- (01-15)-oriented Ba2Gd5Sb3Te4 surface (P3m1): DFT-r2SCAN surface energy per unit area 0.49 J m-2
- (010)-oriented Ba2InBi2F surface (P212121): r2SCAN+rVV10 surface energy per unit area 0.66 J m-2